{"compound": "RbVOBr4", "space_group": "C2", "method": "r2SCAN+rVV10", "V–O nearest-neighbor distance [angstrom]": 1.57, "V–Br nearest-neighbor distance [angstrom]": 2.42, "Rb–Br nearest-neighbor distance [angstrom]": 3.41}
{"compound": "GaSe", "space_group": "C2/m", "method": "r2SCAN+rVV10", "C44 [GPa]": 15.9, "C55 [GPa]": 16.6, "C66 [GPa]": 20.0, "C15 [GPa]": 9.2, "C25 [GPa]": 8.3, "C35 [GPa]": 15.9}
{"compound": "Sr2CeTi2O7", "space_group": "I4/mmm", "method": "r2SCAN+U", "average QTAIM charge of Sr [e]": 1.59, "average QTAIM charge of Ce [e]": 2.13, "average QTAIM charge of Ti [e]": 2.22, "average QTAIM charge of O [e]": -1.39}
{"compound": "GdCuS2", "space_group": "P21/c", "method": "r2SCAN shifted to the HSE06 gap", "calculated energy difference ΔE (absorption onset minus band gap) [eV]": 0.05, "direct optical absorption onset E_onset at 10 μm⁻¹ [eV]": 2.75, "linear absorption coefficient (direct transitions, 589 nm) [per μm]": 0.00, "ideal solar cell efficiency for a 0.5 μm thick absorber with direct absorption only [%]": 17.1}
{"compound": "SrAuGa", "space_group": "P63/mmc", "method": "r²SCAN", "luminous transmittance T_lum for a 10 nm thin film [%]": 42, "bandwidth of hyperbolic dispersion [eV]": 0.00, "interband ε_2 averaged over 800–2500 nm": 16}
{"compound": "Fe4Pd15Zn", "space_group": "P4/mmm", "method": "r²SCAN", "local magnetic moment on Zn [μB]": -0.03}
{"compound": "BaNiPdZn", "space_group": "R3m", "method": "r²SCAN", "Ni–Zn nearest-neighbor distance [angstrom]": 2.52, "Pd–Zn nearest-neighbor distance [angstrom]": 2.54, "Ba–Ni nearest-neighbor distance [angstrom]": 2.98}
{"compound": "Mg2NiZn2", "space_group": "C2/c", "method": "r²SCAN", "bandwidth of hyperbolic dispersion [eV]": 0.00, "interband ε_2 averaged over 800–2500 nm": 50}
{"compound": "CdUTiO6", "space_group": "P-31c", "method": "r2SCAN shifted to the HSE06 gap", "long-wavelength refractive index": 2.18, "ε_∞": 4.76, "index of refraction at 589 nm": 2.25, "double refraction at long wavelengths": 0.250, "birefringence value (Δn) at λ = 589 nm": 0.280, "Abbe value": 23}
{"compound": "Ag5AuZn6", "space_group": "Immm", "method": "r²SCAN", "C11 [GPa]": 168, "C12 [GPa]": 109, "C13 [GPa]": 58.8, "C22 [GPa]": 111, "C23 [GPa]": 110, "C33 [GPa]": 168}
{"compound": "RaTeF", "space_group": "C2/m", "method": "r2SCAN+rVV10", "average QTAIM charge of Ra [e]": 1.60, "average QTAIM charge of Te [e]": -0.72, "average QTAIM charge of F [e]": -0.88}
{"compound": "Ca2Cu3ZnGa4", "space_group": "P-4m2", "method": "r²SCAN", "C11 [GPa]": 125, "C12 [GPa]": 34.7, "C13 [GPa]": 66.8, "C33 [GPa]": 109, "C44 [GPa]": 33.6, "C66 [GPa]": 30.7}
{"compound": "K2B12H12", "space_group": "Fm-3", "method": "r²SCAN", "V_zz at the K nucleus [×10²¹ V/m²]": 0.00, "V_zz at the B nucleus [×10²¹ V/m²]": -0.74, "asymmetry parameter η of the B EFG tensor": 0.09, "B quadrupolar coupling constant C_Q (absolute value) [MHz]": 0.726, "maximum boron nuclear quadrupole resonance (NQR) frequency [MHz]": 0.363, "V_zz at the H nucleus [×10²¹ V/m²]": 1.96}
{"compound": "HfZrFeCo", "space_group": "F-43m", "method": "r²SCAN", "Hf 5d projected DOS at the Fermi level (states/eV per Hf atom)": 0.34, "Zr 4d projected DOS at the Fermi level (states/eV per Zr atom)": 0.42, "Fe 3d projected DOS at the Fermi level (states/eV per Fe atom)": 0.35, "Co 3d projected DOS at the Fermi level (states/eV per Co atom)": 0.23}
{"compound": "Fr4RuO4", "space_group": "I4/m", "method": "r2SCAN+rVV10 shifted to the HSE06 gap", "calculated energy difference ΔE (absorption onset minus band gap) [eV]": 0.68, "direct optical absorption onset E_onset at 10 μm⁻¹ [eV]": 3.10, "linear absorption coefficient (direct transitions, 589 nm) [per μm]": 0.052, "ideal solar cell efficiency for a 0.5 μm thick absorber with direct absorption only [%]": 5.2}
{"compound": "Na3PaSn2S6", "space_group": "C2/m", "method": "r²SCAN", "splitting of the top two valence bands [eV]": 0.50}
{"compound": "SrZnFe(PO4)2", "space_group": "P-1", "method": "r2SCAN+U", "electron density-of-states effective mass [m_0]": 0.74, "N_C (300 K) [cm⁻³]": 1.6e+19, "ΔE to next CB (same spin) [eV]": 0.10, "valence-band density-of-states effective mass [m_0]": 22, "VB effective density of states at 300 K [cm⁻³]": 2.6e+21, "energy offset ΔE to the next same-spin valence band [eV]": 0.19}
{"compound": "Mg2NiSi", "space_group": "P63/mmc", "method": "r²SCAN", "λ at the reflectance dip [nm]": 480, "reflectance at the local minimum of the reflection spectrum [%]": 47}
{"compound": "BaInGe", "space_group": "P63/mmc", "method": "r²SCAN", "real part of the dielectric constant at a wavelength of 633 nm": 11, "imaginary part of the dielectric constant at a wavelength of 633 nm": 17}
{"compound": "CaPdAs2", "space_group": "Cmcm", "method": "r²SCAN", "bulk modulus [GPa]": 79}
{"compound": "Ba3LaBiS6", "space_group": "R-3c", "method": "r2SCAN+rVV10", "electron density-of-states effective mass [m_0]": 1.3, "N_C (300 K) [cm⁻³]": 3.6e+19, "ΔE to next CB [eV]": 0.10, "hole eff. mass [m_0]": 1.4, "valence-band density-of-states effective mass [m_0]": 2.2, "VB effective density of states at 300 K [cm⁻³]": 8.1e+19}
{"compound": "Pd3Pt12Ga", "space_group": "P4/mmm", "method": "r²SCAN", "bulk modulus [GPa]": 247}
{"compound": "Ba2Sr6IrPd", "space_group": "Fm-3m", "method": "r²SCAN", "volume [Å3/atom]": 45.4}
{"compound": "Ba3Sr12La", "space_group": "P4/mmm", "method": "r²SCAN", "E_form [eV atom⁻¹]": 0.03}